First-principles data

Calculations on the phosphorus–manganese neutral-atom pair in isolation (lowest electronic state found, unrestricted calculation) with scalar-relativistic r2SCAN yield a net number of unpaired spins (1.1 Å apart) of 2, a net number of unpaired spins (1.2 Å apart) of 2, a net number of unpaired spins (1.3 Å apart) of 4, a net number of unpaired spins (1.4 Å apart) of 2, a net number of unpaired spins (1.5 Å apart) of 4 and a net number of unpaired spins (1.6 Å apart) of 4. Calculations on the electron-attachment-induced fragmentation of vapor-phase MoHF₄ into MoHF₃⁻ and neutral F with ωB97M-V//ωB97X-D3(BJ) (remark: not checked against measurements) yield a thermochemical threshold energy at 0 K of 2.30 eV. Calculations on a defect pair of a F dopant on an O site and a P dopant on a Si site in alpha-quartz O₂Si (space group P3₂21) (charge +1, spin 1/2, about C1 symmetry, nucleus: O with 1 P at 1.54 Å and 1 Si at 1.69 Å, 1.54 Å from the atom with the most spin) with HSE (remark: this charge is never the stable one) yield a net p spin on the atom (in its PAW sphere) of 0.088 electrons. With ωB97X-D3(BJ), we obtain for gaseous BF3(OMe2)⁻ (doublet, in loosely held pieces, anion of: (dimethyl ether)trifluoroboron) a zero-point energy of 2.318 eV. With PBEsol on HSE06 geometries, we obtain for a defect pair of an O dopant on a N site and F in an interstitial position in wurtzite GaN (space group P6₃mc) (charge +1, spin 1/2, about C1 symmetry, nucleus: Ga with 4 N at 1.94 to 1.95 Å, 1.95 Å from the atom with the most spin) (remark: this charge is never the stable one; the isotropic part lacks core polarization) an isotropic ⁶⁹Ga hyperfine coupling a of -67.9 MHz and an axial ⁶⁹Ga hyperfine coupling b (A∥ = a + 2b) of -1.37 MHz. With CCSD(T)//PBE0-D3(BJ), we obtain for the gas-phase reaction [AlMe2Br]2 → 2 AlMe2Br a dissociation enthalpy at 298 K of 121.1 kJ/mol. With one-shot HSE06 on r2SCAN+rVV10 orbitals and geometries, we obtain for a free-standing (110) film of 10 cation layers cut from rock salt (Fm-3m) MgO (2×2 cell, with 2 NH3 taken up on each face per 50 Å² cell) (remark: not checked against measurements; sensitive to the arrangement of H; the k-mesh can miss a band edge) an electron affinity (from the bulk band edge, mean of both faces) of -0.05 eV. Calculations on the reaction AlCl* + F* + SiCl4(g) → AlCl2* + SiFCl3(g) at a top Al atom (originally bonded to 5 F) on α-AlF₃ (112̄0) (lateral cell area of 1.39 nm²) with HSE06-D3(BJ)//r2SCAN+rVV10 (remark: not checked against measurements; a state may be metastable) yield a reaction energy of the ligand's uptake of 0.28 eV. With optB88-vdW//rev-vdW-DF2, we obtain for MoBr₂* → MoBr* + Br* on Mo(111) (remark: the same calculation in rev-vdW-DF2 missed its lab check; the saddle is mainly another motion than the bond's breaking) an activation barrier from the adsorbed reactant of 0.23 eV. With r2SCAN+rVV10//rev-vdW-DF2, we obtain for the reaction Ru(CH2CHCHCH2)* → Ru* + CH2CHCHCH2* on Ru(10-15) (remark: this method puts whole depositions too far uphill) a reaction energy (each species adsorbed separately) of -0.13 eV. With r2SCAN+rVV10, we obtain for monoclinic ZrO₂, space group P21/c, doped with zinc (9.38% of cation sites) and containing 4.69% compensating oxygen vacancies (zero external stress, random alloy modelled by one Zr₂₉Zn₃O₆₁ SQS) an effective coordination number of Zn of 5.3, a mean bond length of Zn of 2.101 Å, an effective coordination number of Zr of 6.5, a mean bond length of Zr of 2.131 Å, an effective coordination number of O of 3.4 and a mean bond length of O of 2.130 Å. With r²SCAN, we obtain for an O atom (bonded to 3 In and 1 Ga; 3.31 Å from the defect) at an O vacancy holding two H (charge 0; as two H on metals; the missing O was bonded to 1 In and 2 Ga; nearest metals Ga at 1.9 Å, Ga at 2.0 Å, In at 2.2 Å, In at 3.2 Å and Ga at 3.2 Å) in amorphous In-Ga mixed oxide with a molar In-to-Ga ratio of 1:1 (remark: such values missed their lab check; a learned potential made the glass) a quadrupole coupling C_Q of ¹⁷O of -2.11 MHz and a field-gradient asymmetry η of 0.83. With scalar-relativistic r2SCAN, we obtain for the palladium–tantalum neutral-atom pair in isolation (lowest-energy state found, classical scattering from the repulsive branch, Ta incident on Pd at rest, as a function of laboratory energy) (remark: not checked against measurements) a nuclear stopping cross section (at 270 eV) of 610 eV Å², a nuclear stopping cross section (at 810 eV) of 1230 eV Å², a nuclear stopping cross section (at 2700 eV) of 2460 eV Å² and a nuclear stopping cross section (at 8101 eV) of 4180 eV Å². With r2SCAN+rVV10, we obtain for Al on Ag(100) in pseudomorphic registry (coverage of 1 monolayer) a work function of 4.66 eV, a shortest distance from the first layer to substrate Ag of 2.83 Å, a Bader charge per atom of the first layer of 0.39 e and a magnitude of the top layer's Hirshfeld spin moment per atom of 0.00 μB. Calculations on an isolated slab with 8 metal-atom layers built from bulk ferroelectric Pca21 ZrO₂ in the (101) orientation (ε_biaxial = -1.5%, 1 OH⁻(ads) on P+ and 1 H⁺(ads) on P− per cell of area 36 Å², polar axis ∥ [001]) with one-shot HSE06 on r2SCAN+rVV10 orbitals and geometries (remark: not checked against measurements; rough, as the bare film leaves this phase) yield an energy change from the bare film (per pair of charges put on the faces, taking up H2O, negative if favorable) of -2.686 eV. With ωB97M-V/SMD//B3LYP-D4, we obtain for the B-O bond-breaking reaction in wet etching of borosilicate glass (modeled as a B(OH)₂-OSi(OH)₃ cluster) by aqueous NH₃ (microsolvated by 3 extra waters, 1 mol/L etchant, associative route) (remark: this method missed its lab check) a Gibbs energy of the reactant complex relative to the separated reactants (25 °C) of 23.0 kJ/mol, a Gibbs energy of the first transition state relative to the separated reactants (B-N forms, 25 °C) of 38.0 kJ/mol, a Gibbs energy of the first intermediate relative to the separated reactants (adduct, 25 °C) of 6.6 kJ/mol, a Gibbs energy of the second transition state relative to the separated reactants (3 H transfers, 25 °C) of 86.8 kJ/mol, a Gibbs energy of the second intermediate relative to the separated reactants (adduct, 25 °C) of 82.8 kJ/mol and a Gibbs energy of the third transition state relative to the separated reactants (B-O breaks, 25 °C) of 97.3 kJ/mol. With r2SCAN + T-matrix and Boltzmann transport, we obtain for B in an interstitial position in alpha-Ge (q = +1, defect density 1×10²⁰ cm⁻³, RTA at 300 K, without phonon-carrier scattering) (remark: this method missed its lab check on dopants that give free carriers) a phonon frequency (below which 50% of the heat is carried) of 1.1 THz and a phonon mean free path (below which 50% of the heat is carried) of 920 nm. With r2SCAN+rVV10, we obtain for wurtzite ZnO co-doped with Na (8.33% of cation sites) and Ga (8.33% of cation sites) (zero external stress, random alloy modelled by one Zn₄₀Na₄Ga₄O₄₈ SQS) an effective coordination number of Zn of 3.9, a mean bond length of Zn of 1.963 Å, an effective coordination number of Na of 4.0, a mean bond length of Na of 2.189 Å, an effective coordination number of Ga of 4.0 and a mean bond length of Ga of 1.871 Å. With GGA-PBEsol, we obtain for a 3-atom Au cluster on bare ZrN(100) (lowest form found, unreacted with the surface) (remark: the same calculation in r2SCAN+rVV10 missed its lab check) a binding energy per atom against isolated adatoms (positive if bound) of 0.05 eV, an energy per atom relative to the bulk metal of 0.46 eV and a binding energy per atom against free atoms (positive if bound) of 3.28 eV. With r²SCAN, we obtain for a substitutional Ti atom in diamond (C) a Bader charge of the Ti atom (defect charge +1) of 1.58 e, a Bader charge of the Ti atom (defect charge 0) of 1.55 e and a Bader charge of the Ti atom (defect charge -1) of 1.39 e. With HSE06 on r2SCAN geometries, we obtain for an O atom (bonded to 2 In and 2 Zn; 3.34 Å from the defect) at an O vacancy (charge 0; the missing O was bonded to 2 In and 2 Zn; nearest metals Zn at 1.6 Å, In at 1.9 Å, In at 2.2 Å, Zn at 2.4 Å and In at 3.5 Å) in amorphous oxide with a metal composition of In:Ga:Zn = 2:1:1 (remark: such values missed their lab check; a learned potential made the glass) a quadrupole coupling C_Q of ¹⁷O of 1.48 MHz. With r2SCAN-D4//ωB97X-D3(BJ), we obtain for the electron-induced dipolar dissociation of gaseous CoCl₂(OH₂) into Cl⁻ and CoCl(OH₂)⁺ (remark: not checked against measurements) a thermochemical threshold energy at 0 K of 7.81 eV. Calculations on the reaction Mo(C6H6)* + H2 → Mo(H2)* + C6H6 (with the co-reactant's H-H bond parted) on amorphous Si3N4 with 4.3 NH2 and 4.3 NH per nm², carrying the product of Mo(C6H6)2 → Mo(C6H6)* + C6H6 (surface cell area 1.16 nm², p = 10 Pa) with transition-state theory on optB88-vdW//r2SCAN+rVV10 (remark: not checked against measurements; a higher saddle may lie on the way; a lower path may exist; a structure isn't fully relaxed; includes a rearrangement of the surface; its edge-sharing tetrahedra may be unusually reactive; its electronic state is in doubt; one patch of a glass that a learned potential made; the adsorbed molecule has a nearly broken bond; the precursor's own reaction is doubtful; the products lie above the transition state; the saddle may be that of another motion; the slab has a lower form; with estimated vibrations) yield a log10 of the rate constant of the reaction from the adsorbed state in s⁻¹ (250 °C) of -6.7. With LDA, we obtain for monoclinic (P21/c) HfO2 with Y on 6.25% of the cation sites and compensating vacancies on 1.56% of the O sites (clamped to the polar phase's (001) plane at 0% biaxial strain, in its own lowest orientation, one quasi-random Hf30Y2O63 cell) (remark: not checked against measurements) a mean static permittivity (at fixed strain) of 17.2, a static permittivity normal to the film (at fixed strain, with its long axis along the film's normal and its twofold axis in the film's plane) of 14.6, a mean optical permittivity of 4.94, a lowest principal static permittivity (at fixed strain) of 14.3, a middle principal static permittivity (at fixed strain) of 18.3 and a highest principal static permittivity (at fixed strain) of 19.1.